Mn3Nb2Ni (R-3m, #166) was studied in r²SCAN, where its density of states at the Fermi level equals 1.04 per eV per atom.
ScNb2Si2 (P4/mbm) was studied in r²SCAN, where its density of states at the Fermi level equals 0.42 per eV per atom.
Within r²SCAN, DyCo4B (P6/mmm) is found to have a density of states at the Fermi level of 0.56 per eV per atom.
Ba3Al2SnGe (Imm2) was studied in r²SCAN, where its density of states at the Fermi level equals 0.36 per eV per atom.
Within r2SCAN+rVV10, Ba2Br2FTe (Ibam, #72) is found to have a density of states at the Fermi level of 0.17 per eV per atom.
CrEu6S14Si2 (P3, #143) was studied in r²SCAN, where its density of states at the Fermi level equals 0.86 per eV per atom.
Within r²SCAN, Al16Pt9Y2 (Immm, #71) is found to have a density of states at the Fermi level of 0.23 per eV per atom.
Within r²SCAN, Mo8TaV2 (C2/m, #12) is found to have a density of states at the Fermi level of 0.50 per eV per atom.
Cl4Cs2I2Ir (I4/mmm, #139) was studied in r2SCAN+rVV10, where its density of states at the Fermi level equals 0.51 per eV per atom.
Within r²SCAN, InPd6V (P4/mmm, #123) is found to have a density of states at the Fermi level of 0.57 per eV per atom.
Within r²SCAN, Co9Ta2V (P4/mmm, #123) is found to have a density of states at the Fermi level of 0.56 per eV per atom.
BaCuS3 (P2_1, #4) was studied in r2SCAN+rVV10, where its density of states at the Fermi level equals 0.52 per eV per atom.
Within r²SCAN, Al3Au8Ca3 (C2/m, #12) is found to have a density of states at the Fermi level of 0.37 per eV per atom.
Within r²SCAN, LiSnS2 (R-3m) is found to have a density of states at the Fermi level of 0.35 per eV per atom.
In12Pt7Sr2 (P-6, #174) was studied in r²SCAN, where its density of states at the Fermi level equals 0.32 per eV per atom.
Within r²SCAN, In8IrO8 (Fm-3m, #225) is found to have a density of states at the Fermi level of 0.45 per eV per atom.